V3Se4 [P63/m]
functional: r2SCAN
magnetic moment per atom: 0.00 Bohr magnetons per atom

Ge6NaRb7Si2 [Pa-3, cubic]
functional: HSE06
calculated electronic band gap: 2.00 eV

(110)-oriented CuInMgSe4Zn surface [I-4, tetragonal]
functional: r²SCAN+rVV10
surface formation energy: 0.57 J/m²

As3Nb4 [Cmcm, orthorhombic]
functional: HSE06
bulk modulus K at the HSE06 level: 183 GPa
modulus of rigidity from HSE06: 99 GPa
Young's modulus calculated with HSE06: 253 GPa

tungsten disulfide (WS2) [P-6m2, hexagonal]
functional: r²SCAN+rVV10
magnetic moment per atom: 0.00 Bohr magnetons per atom

B12BeN2 [R-3m, rhombohedral]
functional: r2SCAN
magnetic moment per atom: 0.00 Bohr magnetons per atom

chromium germanium carbide (Cr2GeC) [P6_3/mmc, hexagonal], (10-12) slab, non-spin-polarized
functional: PBEsol
E_vac − EF: 4.25 eV

barium oxide (BaO) [P-43m, cubic]
functional: r2SCAN
calculated electronic band gap: 1.48 eV
measured: BaO (rocksalt, Fm-3m): band gap = 4.0 eV

BMnRh [Pnma, orthorhombic]
functional: r2SCAN
modulus of elasticity in shear: 90 GPa
Young modulus: 235 GPa

Ba3Ge2Sn4 [P3m1, trigonal]
functional: r2SCAN
enthalpy of formation: -0.66 eV atom⁻¹

Ir27Ni18PaTh8 [P6/mmm, hexagonal]
functional: r2SCAN
enthalpy of formation: -0.56 eV atom⁻¹

C21N [P-1, triclinic]
functional: r²SCAN+rVV10
energy relative to competing phases: 42 meV/atom
total density of states (TDOS) at EF: 0.01 per eV per atom